Computed values

formula; case; method; remark; ⁶⁷Zn quadrupole coupling C_Q (eQV_zz/h) [MHz]; electric-field-gradient (EFG) asymmetry η
a-InGaZnO₄ (cooling rate 3 K/ps); "Zn atom (bonded to 4 O; 2.72 Å from the defect) at an O vacancy holding one H (charge -1; as H on metal; the missing O was bonded to 1 In, 1 Ga and 2 Zn; nearest metals Ga at 1.2 Å, Ga at 1.7 Å, Ga at 2.8 Å, Zn at 3.0 Å and In at 3.3 Å)"; r²SCAN; "such values missed their lab check; a learned potential made the glass; it may ionize in a larger cell; metals trap two of the electrons, and in HSE06 such forms are almost never as stable as charge +1; the sign means little, as η is near 1"; 19.5; 0.94